{"compound": "Ca₄MgPb₃Ge₄", "space_group": "P4̄3m, #215", "method": "PBE", "average volume per atom [Å^3/atom]": 30}
{"compound": "CdSe", "space_group": "Fm-3m", "method": "PBE+D3(BJ)", "remark": "doubtful", "mean density of states in a window of roughly ±0.2 eV centred on E_F [states/eV per atom]": 0.174}